First-principles data

Formula	Case	Theory	Remark	Arrhenius activation energy of the reaction from the adsorbed state at 250 °C [eV]	Decadic logarithm of the rate coefficient in s⁻¹ for reaction out of the adsorbed state at 250 °C	log10 of the reverse rate constant in s⁻¹ at 250 °C	log10 of the reactive sticking probability at 250 °C
methylated amorphous SiO2 as a model for SiOCH, with 2.8 Si–CH3 nm⁻² and 1.4 OH nm⁻²	reaction O-H* + Ru(C6H6)(chd) → O-Ru(C6H6)(chd·H)* (Ru(C6H6)(chd) = (benzene)(1,3-cyclohexadiene)ruthenium) at a full inhibitor layer of bis(dimethylamino)dimethylsilane (bound by SiMe2(NMe2)2 + H* → SiC4H12N* + C2H7N; 0.7 per nm²), cell footprint 1.45 nm², gas pressure set to 10 Pa	transition-state theory on optB88-vdW//r2SCAN+rVV10	not checked against measurements; a spectator ligand has slipped on or left its metal; one patch of a glass that a learned potential made; the slab may have a lower form; with estimated vibrations	2.01	-7.8	-1.8	-18.2